{"formula": "Mo3Si", "sg": "#223", "case": "free-standing (100) nanofilm (thickness 1.41 nm), 11 atomic layers, both faces Mo/Si-terminated, 300 K, current along the less conductive in-plane <100> axis", "xc": "RPBE on rescaled r²SCAN geometries", "remark": "not checked against measurements", "ballistic conductance per width [G₀/nm]": 13.0, "ballistic conductance per cross-sectional area [×10¹⁵ S/m²]": 0.711, "ratio to the bulk's ballistic conductance per area": 0.884, "ratio to the bulk's conductivity (at the same constant relaxation time)": 0.544}
{"formula": "single W atom adsorbed at a close-packed step of Al(100)", "xc": "RPBE", "remark": "the same calculation in r2SCAN+rVV10 missed its lab check on barriers; a lower site may have been missed; the adatom is metastable, as it's lower once it enters or rearranges the surface; it may sink or react before it hops", "hopping barrier along the step's foot [eV]": 0.422, "barrier for descending the step by a hop, from its upper edge [eV]": 2.158, "barrier for descending the step by exchange, from its upper edge [eV]": 0.003}
{"formula": "TiC", "sg": "#225", "case": "Re_Ti defect", "xc": "r²SCAN", "remark": "not checked against measurements", "solution energy (against bulk Re and bulk Ti) [eV]": 2.01}
{"formula": "monoclinic ZrO2", "case": "Si_Zr-C_O associate, charge +1, spin 1/2, on the O site with 4 Zr at a mean 2.21 Å, about C1 symmetry, nucleus: O with 3 Zr at 2.06 to 2.18 Å, 2.86 Å from the atom with the most spin", "xc": "HSE", "remark": "this charge is never the stable one", "isotropic ¹⁷O hyperfine coupling a [MHz]": -6.53, "axial ¹⁷O hyperfine coupling b (A∥ = a + 2b) [MHz]": -1.53, "quadrupole coupling eQVzz/h of ¹⁷O [MHz]": 1.03, "field-gradient asymmetry η": 0.16, "net spin on the atom (in its Voronoi cell) [electrons]": 0.011, "net s spin on the atom (in its PAW sphere) [electrons]": 0.001}
{"formula": "the reaction Si2Cl6* → SiCl2SiCl3* + Cl* on Si-terminated NbSi2(10-12) precovered with 6.5 CH3 per nm²", "case": "1.53 nm² cell", "xc": "RPBE//rev-vdW-DF2", "remark": "the surface itself rearranges; the layer rearranges into a higher form than its reference, and a lower one may exist; may include a further rebuilding of the surface; no saddle, and the path may rise further; the reactant is unbound in this method, so this means little", "energy of the proposed path's top above the adsorbed reactant [eV]": 3.04}
{"formula": "SiO2/GaN(1-100)", "case": "Si atom (bonded to 2 O at 1.61 to 1.68 Å, 1 N at 1.80 Å and 1 Si at 2.48 Å; 1.4 Å from the defect's centre; 0.8 Å into the amorphous SiO2 from the interface) at an O vacancy (charge 0; 1.4 Å into the amorphous SiO2 from the interface) in a stack", "xc": "r²SCAN ΔSCF on HSE06 geometries", "remark": "atoms' shifts narrowly missed their lab check; one small model of the interface; the frozen core made Si's shifts 12% too large in test molecules", "core-level Si 2p binding-energy shift (relative to the same atom without the defect) [eV]": -0.65}
{"formula": "atomic I on Rh (111) pre-dosed with Me-amd at 2.5 nm⁻²", "case": "1.57 nm² cell, Me-amd: N,N'-dimethylacetamidinate", "xc": "optB88-vdW//rev-vdW-DF2", "remark": "the same calculation in rev-vdW-DF2 missed its lab check on clean surfaces; the clean surface's cell may differ in width", "change in adsorption energy from the clean surface (positive if weaker) [eV]": -0.08}
{"formula": "α-GaN", "case": "Ru_Ga defect, charge 0, spin 1/2, about Cs symmetry, nucleus: Ru with 4 N at 2.00 to 2.04 Å, part of the defect and with the most spin", "xc": "PBEsol on HSE06 geometries", "remark": "not checked against measurements", "quadrupole coupling eQVzz/h of ¹⁰¹Ru [MHz]": -152}
{"formula": "amorphous HfO2 with 6.7 F per nm²", "case": "F atom (bonded to Hf of the surface) of reacted HF (split into F (on Hf) and H (on O)), coverage 0.84 per nm²", "xc": "r²SCAN ΔSCF on r²SCAN+rVV10 geometries", "remark": "not checked against measurements; one small patch, and a learned potential made the glass; the surface is metastable, as it has a lower form; other products may be lower", "core-level F 1s binding-energy shift (relative to F bonded to H in gaseous HF) [eV]": -4.91, "initial-state part of the F 1s shift (relative to F bonded to H in gaseous HF) [eV]": -1.35, "final-state (screening) part of the F 1s shift (relative to F bonded to H in gaseous HF) [eV]": -3.56}
{"formula": "densified amorphous SiO2", "case": "reaction Si-O + NH3 → Si-NH2 + H-O of one molecule with one Si-O bond, at one 1.65 Å bond picked for a low transition state, with the attacked Si bonded to 4 O, and the leaving O to 2 Si at an angle of 123° to the bond", "xc": "PBE0-D3(BJ) on r²SCAN+rVV10 geometries", "remark": "not checked against measurements; the glass is a bond-switching model", "energy of the molecule beside the bond before it reacts (relative to the free gas and the empty glass) [eV]": -0.66}
{"formula": "single Mn atom adsorbed on the Cu(110) surface at a biaxial tensile strain of 1.5%", "xc": "GGA-PBEsol", "remark": "not checked against measurements", "hopping diffusion barrier in the easiest direction [eV]": 0.152, "hopping diffusion barrier in the second easiest direction [eV]": 1.254, "barrier for exchange with a surface atom [eV]": 0.232}
{"formula": "hydroxylated bixbyite Y2O3(111), with 3.1 bridging OH per nm²", "case": "surface Y atom (bonded to 5 O, and to F and O of the adsorbate; 1.6 Å below the adsorbate-free surface's top heavy atom) beside the adsorbed product of the step OH* + CF3COOH → O2CCF3* + H2O, coverage 0.52 per nm²", "xc": "HSE06 ΔSCF on r²SCAN+rVV10 geometries", "remark": "its lab check passed, but had no case like this; the product may have lower forms; less sure for a transition metal in a compound", "core-level Y 3d5/2 binding-energy shift (relative to the substrate's own line) [eV]": 0.28}
{"formula": "amorphous indium-zinc oxide (1:5 In:Zn)", "case": "O atom (bonded to 1 In and 3 Zn; 3.10 Å from the defect) at an O vacancy (charge +2; the missing O was bonded to 2 In and 2 Zn; nearest metals In at 2.2 Å, Zn at 2.2 Å, In at 2.4 Å, Zn at 2.5 Å and Zn at 3.2 Å)", "xc": "r²SCAN", "remark": "such values missed their lab check; a learned potential made the glass; the structure isn't a minimum in HSE06", "quadrupole coupling C_Q of ¹⁷O [MHz]": -3.12, "field-gradient asymmetry η": 0.49}
{"formula": "H at an interstitial site in amorphous In-Hf-Zn oxide (In:Hf:Zn = 3:1:2 at. ratio)", "case": "145-atom sample no. 2", "xc": "HSE06 (relaxed in HSE06) + transition-state theory with r²SCAN prefactors", "remark": "a learned potential made the glass; the activation energy is too high, to judge by measurements on In-Ga-Zn oxides", "log10 of the defect's diffusivity in cm²/s (charge +1, at 100 °C)": -16.2, "log10 of the defect's diffusivity in cm²/s (charge +1, at 200 °C)": -12.9, "log10 of the defect's diffusivity in cm²/s (charge +1, at 300 °C)": -10.8, "log10 of the defect's diffusivity in cm²/s (charge +1, at 400 °C)": -9.4}
{"formula": "MoP", "sg": "#187", "case": "vacancy-mediated Pd diffusion, on Mo's site, paired with a vacancy of Mo", "xc": "PBEsol on r²SCAN geometries", "remark": "the same calculation in r2SCAN missed its lab check; a structure wasn't relaxed in its final electronic state; an upper bound", "activation energy of diffusion at a fixed vacancy concentration [eV]": 3.87}
{"formula": "β-Ga2O3 (010) surface without adsorbates", "case": "surface Ga atom (bonded to 3 O, and to F of the adsorbate; 0.1 Å above the adsorbate-free surface's top heavy atom) beside reacted MoF6 (split into F4Mo (on Ga and O) and 2 × F (on Ga)), coverage 0.73 per nm²", "xc": "r²SCAN on r²SCAN+rVV10 geometries", "remark": "the surface is metastable, as it has a lower form; other products may be lower", "Bader charge of Ga (ground state) [e]": 1.91, "Bader charge of Ga (with the core hole, counting its charge) [e]": 2.31}